DFT results

With LC-ωPBE, we obtain for Bi2SO5 (space group P1) (at 5 GPa) a calculated E_gap of 8.10 eV. Calculations on Zn₃NiY₂ (space group Pmm2, orthorhombic) with PBEsol+DMFT yield a calculated E_gap of 0.00 eV. With MS0, we obtain for Al2BNP2 (space group Cm) a calculated E_gap of 0.92 eV. With HSEsol, we obtain for GaZn₂AgO₄ (space group I-42m, tetragonal) (at 16 GPa) a calculated E_gap of 1.51 eV. With DFT-HSE06, we obtain for AgCu₃ (space group Pmm2, orthorhombic) a calculated E_gap of 0.00 eV. With GW (G₀W₀@r2SCAN), we obtain for InSc₃O₆ (space group R3, rhombohedral) (cell parameters taken from Sc₃VO₆) a calculated E_gap of 6.21 eV. With DFT-HSE06, we obtain for ordered BaSn₀.₇₅Ge₂.₂₅ (space group Cm, monoclinic) (-0.8% uniaxial deformation along [001]) a calculated E_gap of 0.00 eV. With DFT-HSE06, we obtain for IrFeCaGe₂ (space group I-4m2, tetragonal) a calculated E_gap of 0.00 eV. With DFT-HSE06, we obtain for AgPd₂Cd (space group Fm-3m, cubic) a calculated E_gap of 0.00 eV. Calculations on B4 magnesium selenide (-1.5% uniaxial deformation along [11-20]) with MN15 yield a calculated E_gap of 4.74 eV. In experiments on unstrained MgSe (zincblende, F-43m), the band gap is 4.0 eV. Calculations on fluorite calcium fluoride with DD-r2SCANH yield a calculated E_gap of 12.70 eV. Experiment gives CaF2 (Fm-3m) a band gap of 12.1 eV. Calculations on TaMo₂WO₈ (space group P2/m, monoclinic) (+2.25% shear deformation between [100] and [001]) with DFT-r2SCAN yield a calculated E_gap of 0.00 eV. With optB88-vdW, we obtain for Ag₅Zn₃La₂ (space group C2, monoclinic) a calculated E_gap of 0.00 eV. With DFT-HSE06, we obtain for BiCuAg (space group I4/mmm, tetragonal) (-1.2% uniaxial deformation along [100]) a calculated E_gap of 0.00 eV. With DFT-HSE06, we obtain for ordered Mg₀.₅Zn₀.₅Te (space group Pmn2₁, orthorhombic) (+3% strain along the [100] axis, no transverse cell relaxation) a calculated E_gap of 2.42 eV. With DFT (LDA), we obtain for MgPbSrH₆ (space group P3m1, trigonal) (cell parameters taken from BaSrMgH₆) a calculated E_gap of 1.30 eV. Calculations on HgCsN₃O₆ (space group R3, rhombohedral) ((0001) in-plane biaxial strain of -4.5%, no out-of-plane cell relaxation) with PBEsol+D3(BJ) yield a calculated E_gap of 1.33 eV. Calculations on Al₃ReZr₃Si₂ (space group P-62m, hexagonal) (+3% strain along the [0001] axis, no transverse cell relaxation) with DFT-HSE06 yield a calculated E_gap of 0.00 eV. Calculations on SnIn₂PbO₆ (space group R-3, rhombohedral) with DFT-PBEsol yield a calculated E_gap of 1.71 eV. Calculations on CuLiMgSiSTe₃ (space group P1, triclinic) with evGW@r2SCAN yield a calculated E_gap of 2.33 eV. Calculations on CsPdO6I (space group P312) with DD-r2SCANH yield a calculated E_gap of 4.01 eV. Calculations on MnFe4Co4Ni (space group P4mm) (+1.5% uniaxial strain along [110]) with DFT-r2SCAN yield a calculated E_gap of 0.00 eV. With r2SCAN+D3(BJ), we obtain for C9H8BrNO (space group P-1) a calculated E_gap of 3.11 eV. With vdW-DF, we obtain for Hf2Zr2TiO10 (space group R3m) a calculated E_gap of 2.06 eV.